First-principles data

single Rh adatom on Si(111), with one CH3 on each top Si atom, unreacted with the surface | HSE06+D3(BJ)//r2SCAN+rVV10 (remark: the same calculation in r2SCAN+rVV10 missed its lab check; may include a change of the surface itself; an atom lies within the surface) | energy required to remove the adatom from the surface to vacuum as a free atom: 4.24 eV
a single Rh adatom on α-cristobalite SiO2(101) with 4.9 Si-H per nm², including any reaction with the surface | r2SCAN+rVV10 (remark: this method missed its lab check; it reacts with the surface, and a lower structure may well be missing) | energy required to remove the adatom from the surface to vacuum as a free atom: 2.63 eV
single Ru adatom on NH-covered TiN(111) (θ_NH = 1 ML, occupying the next N layer's sites), unreacted with the surface | r2SCAN+rVV10 (remark: this method missed its lab check; an idealized termination) | energy required to remove the adatom from the surface to vacuum as a free atom: 2.93 eV